{"formula": "NbB2", "sg": "P6/mmm", "case": "Mg migration by the interstitial mechanism", "xc": "r2SCAN meta-GGA", "local magnetic moment on Mg in the most stable configuration [μ_B]": 0, "ground-state relaxation volume [Å^3]": 22.4, "d_min(Mg-B) in the lowest-energy configuration [Å]": 2.05, "d_min(Mg-Nb) in the lowest-energy configuration [Å]": 2.60}
{"formula": "Ta2AlC", "sg": "P63/mmc", "case": "Mg migration by the interstitial mechanism", "xc": "r2SCAN meta-GGA", "magnetic moment of Mg at the transition state [μ_B]": 0, "defect relaxation volume in the saddle-point configuration [Å^3]": 15.3, "shortest Mg-Al interatomic distance at the saddle point [Å]": 2.40, "shortest Mg-Ta interatomic distance at the saddle point [Å]": 2.80}